Computed values

crystal & symmetry & case & method & remark & result \\
\hline
Mg$_3$Y$_3$PdGa$_2$ & #157 & calcium substitutional on yttrium, 1/9 substitution & r²SCAN & - & density of states within about 0.4 eV of the Fermi level 0.694 states/eV per atom \\
titanium aluminum carbide 312 (Ti$_3$AlC$_2$) & #194 & antimony substitutional on aluminum, 1/8 substitution & r²SCAN+rVV10 & - & density of states within about 0.4 eV of the Fermi level 0.290 states/eV per atom \\
CaLa$_2$Bi$_9$ & #123 & - & r²SCAN & - & density of states within about 0.4 eV of the Fermi level 0.539 states/eV per atom \\
Sc$_4$BiSb$_2$ & #122 & neutral antimony vacancy, supercell size: 28 atoms & GGA-PBEsol & - & density of states within about 0.4 eV of the Fermi level 1.083 states/eV per atom \\
Sn$_4$Si$_4$C$_3$Ge$_5$ & #1 & bismuth substitutional on germanium (site 1 of 5), 1/10 substitution & HSE & - & density of states within about 0.4 eV of the Fermi level 0.091 states/eV per atom \\
Sr2P & Fd-3m & - & r²SCAN+D3(BJ) & - & density of states within about 0.4 eV of the Fermi level 0.433 states/eV per atom \\
Ir$_2$CoNi & #139 & zinc substitutional on cobalt, 11.1% Zn doping & N12 & - & density of states within about 0.4 eV of the Fermi level 1.510 states/eV per atom; spin polarisation near the Fermi level -0.27 %; largest spin moment on one atom 0.030 μB \\
Hf$_2$Zr$_2$Al$_2$C$_5$ & #8 & iron substitutional on aluminum (4-fold site), 1/6 substitution & TPSS & - & density of states within about 0.4 eV of the Fermi level 0.352 states/eV per atom \\
CoPdSb$_2$ & #164 & - & HSEsol & - & density of states within about 0.4 eV of the Fermi level 0.432 states/eV per atom \\
Pt$_3$Ni$_5$Ge$_3$Si$_5$ & #8 & ruthenium substitutional on nickel (next to 3 Ge, 3 Ni, 1 Pt and 3 Si), 1/10 substitution & r²SCAN & - & density of states within about 0.4 eV of the Fermi level 0.285 states/eV per atom \\
La$_2$Cu$_2$O$_5$ & #84 & - & WC & - & density of states within about 0.4 eV of the Fermi level 0.373 states/eV per atom \\
SrMg2Au & Cmcm & La substituting for Sr, 1 in 8 & WC & - & density of states within about 0.4 eV of the Fermi level 0.556 states/eV per atom \\
Zr$_2$AuGe$_2$ & #127 & hafnium substitutional on zirconium, 1/12 substitution & r²SCAN & - & density of states within about 0.4 eV of the Fermi level 0.389 states/eV per atom \\
B2 ruthenium monosilicide & - & antimony substitutional on ruthenium, 1/16 substitution & r²SCAN & - & density of states within about 0.4 eV of the Fermi level 0.271 states/eV per atom \\
ZrTa$_2$SiC$_4$ & #156 & - & AM05 & - & density of states within about 0.4 eV of the Fermi level 0.451 states/eV per atom \\
hafnium triselenide (HfSe$_3$) & #11 & - & vdW-DF-cx & - & density of states within about 0.4 eV of the Fermi level 0.125 states/eV per atom \\
A15 Nb$_3$Te & - & - & GGA-PBEsol & - & density of states within about 0.4 eV of the Fermi level 0.529 states/eV per atom \\
VCr$_2$Mn$_3$ & #123 & neutral manganese vacancy (next to 4 Cr and 4 V), supercell size: 24 atoms & rVV10 & - & density of states within about 0.4 eV of the Fermi level 1.252 states/eV per atom \\
ZrTi$_2$N$_3$ & #164 & - & HSEsol & - & density of states within about 0.4 eV of the Fermi level 0.306 states/eV per atom \\
LaNi2GeN & C2/c & neutral Ni vacancy, 30-atom cell & HSE & - & density of states within about 0.4 eV of the Fermi level 0.384 states/eV per atom \\
CrTa$_2$NbC$_4$ & #160 & - & r²SCAN & - & density of states within about 0.4 eV of the Fermi level 0.306 states/eV per atom; spin polarisation near the Fermi level 0.17 %; largest spin moment on one atom 2.237 μB \\
NbCoP & #62 & - & GGA-PBEsol & - & density of states within about 0.4 eV of the Fermi level 0.715 states/eV per atom \\
ZrNiAuAl & #187 & neutral zirconium vacancy (8-fold site), supercell size: 32 atoms & HSE & - & density of states within about 0.4 eV of the Fermi level 0.370 states/eV per atom \\
TiNbWN$_3$ & #156 & neutral niobium antisite on the tungsten site, supercell size: 24 atoms & HSE & - & density of states within about 0.4 eV of the Fermi level 0.203 states/eV per atom \\
Pd7Cu & Fm-3m & Fe substituting for Cu, 1 in 4 & optB86b-vdW & doubtful & density of states within about 0.4 eV of the Fermi level 1.332 states/eV per atom; net spin moment of the cell 7.703 μB \\
TiTaCr$_4$ & #216 & neutral chromium vacancy, supercell size: 24 atoms & r²SCAN & - & density of states within about 0.4 eV of the Fermi level 0.767 states/eV per atom \\
Mg7Y3Ru & P63/mmc & - & vdW-DF2 & - & density of states within about 0.4 eV of the Fermi level 0.684 states/eV per atom \\
Mg$_3$Si$_2$ & #127 & neutral magnesium vacancy (4-fold site), supercell size: 40 atoms & r²SCAN & - & density of states within about 0.4 eV of the Fermi level 0.251 states/eV per atom \\
paramontroseite VO2 & Pnma & Pb substituting for V, 12.5% Pb & GGA-PBEsol & - & density of states within about 0.4 eV of the Fermi level 0.471 states/eV per atom; spin polarisation near the Fermi level 68.36 %; net spin moment of the cell 5 μB; largest spin moment on one atom 0.824 μB \\
Nb$_4$AuSiC$_2$ & #187 & neutral carbon vacancy, supercell size: 32 atoms & r²SCAN-L & - & density of states within about 0.4 eV of the Fermi level 0.549 states/eV per atom \\
MoVSe$_4$ & #164 & bismuth substitutional on vanadium, 1/6 substitution & rVV10 & - & density of states within about 0.4 eV of the Fermi level 0.299 states/eV per atom; spin polarisation near the Fermi level -7.99 %; net spin moment of the cell 3.859 μB; largest spin moment on one atom 0.964 μB \\
CV$_2$ & #164 & tin substitutional on vanadium, 1/18 substitution & HSE & - & density of states within about 0.4 eV of the Fermi level 0.370 states/eV per atom \\